First-principles data

crystal; case; method; remark; result
Si₀.₇₅Ge₀.₂₅(110) strained to Si, with nitrided SiO₂ on top; "O atom (bonded to 2 Si at 1.61 to 1.64 Å with an angle of 159°; 3.1 Å from the defect's centre; 0.7 Å into the amorphous SiO2 from the interface) at a Si dangling bond (backed by two Si and one Ge) (charge 0; spin moment 1 μB; 0.7 Å into the Si0.75Ge0.25 from the interface) in a stack"; HSE06 ΔSCF; "atoms' shifts narrowly missed their lab check; one small model of the interface; the mean of any spin-split line"; ΔBE (O 1s, same atom, with defect minus without) -0.01 eV
N₂H₄(ad) → 2 NH₂(ad) on Ir(111) (PF₃ precoverage: 2.9 nm⁻²); slab area 1.03 × 10⁻¹⁴ cm² per cell; RPBE//rev-vdW-DF2; not checked against measurements; reaction energy for separately adsorbed reactants and products -0.91 eV
Mo diffusion along the coincidence interface of Ru(0001) with β-Si3N4(0001); 25:3 heterointerface supercell, azimuthal angle 30°, misfit strain of 2.6% and 2.6% accommodated in Si₃N₄; RPBE; "the same calculation in r2SCAN missed its lab check; an idealized interface"; segregation energy referenced to the solute's lowest-energy site in bulk Ru (negative values favor segregation) -0.47 eV
NiAl (CsCl prototype), Σ3 (111)[1-10] symmetric tilt grain boundary, Ge on Al site; Al-site substitution at the site of greatest compression, GB area per solute 0.57 nm²; r2SCAN; not checked against measurements; E_seg relative to a substitutional site in bulk NiAl (negative if bound) -0.17 eV